Calculations on PtFeSi<sub>2</sub> (space group P4/mmm, tetragonal) with PBEsol yield a bulk modulus of 209 GPa.
Calculations on ZnNiAuLa (space group R3m, rhombohedral) with PET-OMat-S (machine-learned potential) yield a bulk modulus of 77 GPa.
Calculations on Zn<sub>3</sub>Ca<sub>2</sub>O<sub>5</sub> (space group R-3m, rhombohedral) with PBEsol yield a bulk modulus of 151 GPa.
Calculations on ordered Hg<sub>0.8</sub>Mg<sub>0.2</sub>S (space group R3m, rhombohedral) with PET-MAD-S 1.6 (machine-learned potential) yield a bulk modulus of 55 GPa.